First-principles data

transition-state theory on r2SCAN+rVV10 gives the reaction MoF6 → MoF5* + F* at a full inhibitor layer of butylphosphonic acid (bound by BuPO3H2 + OH* → PC4H10O3* + H2O; 3.4 per nm²), less one molecule per cell, on amorphous SiO₂ surface bearing 4.1 OH groups per nm² (1.45 nm² supercell, gas pressure 10 Pa) (remark: not checked against measurements; an unconfirmed saddle; one patch of a glass that a learned potential made; the product can fall back, so it assumes a further step that takes 1 s; the slab has a lower form; with estimated vibrations) a log10 of the net rate per site in s⁻¹, ignoring competing reactions (250 °C) of -11.5, a log10 of the net rate per site in s⁻¹, ignoring competing reactions (400 °C) of -12.1 and a log10 of the net rate per site in s⁻¹, ignoring competing reactions (550 °C) of -12.5.

ωB97X-D3(BJ) gives the gas-phase addition RuOF4 + HCl → Ru(OH)ClF4 (remark: spin-contaminated) an activation entropy at 298 K and 1 bar (from separated reactants, triplet path) of -125.1 J/(mol K) and a zero-point contribution to the activation enthalpy (from separated reactants, triplet path) of -5.3 kJ/mol.

scalar-relativistic r2SCAN predicts that an isolated neutral H–Bi atom pair (lowest-lying state found, taken as positive with the positive pole at Bi) has a dipole moment (0.3 Å apart) of -0.29 D, a dipole moment (0.35 Å apart) of -0.30 D, a dipole moment (0.4 Å apart) of -0.29 D, a dipole moment (0.45 Å apart) of -0.30 D, a dipole moment (0.5 Å apart) of -0.35 D and a dipole moment (0.6 Å apart) of -0.58 D.

r2SCAN+rVV10 gives the reaction Ni* + 2 Cl* + PEt3(g) → Ni vacancy + NiCl2(PEt3)(g) at a top Ni atom (originally bonded to 5 Cl) on NiCl₂ (101̄4) (periodic surface cell, 1.44 nm² in area) (remark: not checked against measurements; a structure isn't fully relaxed; another spin state is close in energy) an overall reaction energy per atom removed of 1.58 eV.

ωB97M-V//ωB97X-D3(BJ) predicts that the TeF₅⁺ + F + 2e⁻ channel in electron ionization of gaseous TeF₆ (remark: not checked against measurements) has a thermochemical threshold energy at 0 K of 14.92 eV.

r2SCAN gives orthorhombic Zr₃Ga₅ (space group Cmcm, No. 63) (at the r2SCAN equilibrium geometry, lattice constants ordered b < a < c) a ballistic conductance per area (across the (111) plane) of 0.323 ×10¹⁵ S/m².

r2SCAN molecular dynamics predicts that the recoil ejection of SiF from the surface of Si(111), with one H on each top Si atom, then modified (H replaced by F: 0.9 per nm²) (kick along the outward normal to the group SiF as a whole, which has 3 Si-Si bonds to the surface and whose Si lies 1.63 Å below the highest atom, 1.15 nm² cell at 0 K, one trajectory after a recoil of 8.119 eV) has a force pulling the SiF back (at 10.3 fs) of 3.87 eV/Å, a force pulling the SiF back (at 19.3 fs) of 4.91 eV/Å, a force pulling the SiF back (at 32.8 fs) of 2.55 eV/Å, a force pulling the SiF back (at 49.3 fs) of 1.14 eV/Å, a force pulling the SiF back (at 68.8 fs) of 1.17 eV/Å and a force pulling the SiF back (at 92.8 fs) of 0.57 eV/Å.

ωB97X-D3(BJ) gives the transition state of the gas-phase reaction CoCp2 + Si(OH)4 → Co(OSi(OH)3)Cp + CpH (doublet path; second reactant: a molecular model of a silanol, in a model with no Si-H; surface modeled: silica) a magnitude of the imaginary frequency of 1263 cm-1, a total Hirshfeld charge on the first reactant's atoms of 0.14 e and a net spin population on the first reactant's atoms of 0.98.

TASK gives an N vacancy near the heterointerface of Al₀.₂₅Ga₀.₇₅N grown pseudomorphically on GaN(0001) (d = 0.9 Å from interface 2 into GaN, (0001̄) N-face of GaN abutting Al₀.₂₅Ga₀.₇₅N, NN: 1 Al + 3 Ga) (remark: one site in one model; one charge is only metastable; the same calculation in HSE06 missed its lab check) a transition level above valence band of GaN (+2/+1) of -0.11 eV.

DD-r2SCAN predicts that tin on the gallium site next to lithium on the zinc site in monoclinic InGaZnO₄ (IGZO) (space group P2/m, No. 10) (cation-ordered supercell, global-minimum configuration found per charge state) (remark: the pair may not be bound; not checked against measurements) has a relaxation volume (charge +2, Fermi level at the valence band top) of 13.0 Å³ and a relaxation volume (charge +2, Fermi level at the conduction band bottom) of 20.4 Å³.

RPBE predicts that Si substituting for Ti at the asymmetric 82° grain boundary (-1 3 -2)/(-1 0 1) in C54 TiSi2 (lowest arrangement found, 4.97 antisite atoms per nm², with a the shortest axis and c the longest) (remark: not checked against measurements) has a segregation energy from a substitutional site in bulk TiSi2 (negative if bound) (mean per antisite atom) of -1.66 eV.

ωB97X-D3(BJ) gives gaseous ZnMe(OSiMe3)⁻ (doublet, anion of: methyl(trimethylsiloxo)zinc) (remark: the ion is at best metastable) a Zn-C distance (center to ligand) of 2.041 Å, a Zn-O distance of 1.929 Å and a C-Zn-O angle of 120 degrees.